With HSE06+D3, we obtain for a two-dimensional structure of Sn₂S₃Se [P1̄] (2 ML) a valence band maximum below the vacuum level of 7.0 eV.
With hybrid DFT (HSE06), we obtain for a Se atom occupying an As lattice site in silver arsenate (Ag₃AsO₄) [P4̄3n] (substitution level 1/4) a density of electronic states g(E) within roughly 0.4 eV on either side of the Fermi level of 0.045 states/eV per atom.